Ru(cyclo[C(CHCH3)CHCHCHCH]) adsorbed on Al-terminated RuAl(100) precovered with 7.4 Al per nm², slab area 1.07 × 10⁻¹⁴ cm² per cell; optB88-vdW//rev-vdW-DF2 (remark: the same calculation in rev-vdW-DF2 missed its lab check on clean surfaces); formation energy E_f with respect to solid ruthenium and gaseous CH4 and H2 5.32 eV; change in adsorption energy relative to the clean surface (positive = weaker binding) -1.12 eV
self-trapped-hole peroxide state (q = +2) in amorphous Ga2O3, in a few-Å radius around a VBM O site, initial first shell: 3 Ga at 1.87, 1.98, 2.07 Å, εF at the CBM, w.r.t. the pristine host film; DD-PBE0 (remark: a learned potential made the glass; not checked against measurements, and a related check on crystals missed; one site in one model); energy of formation for charge state +2 5.48 eV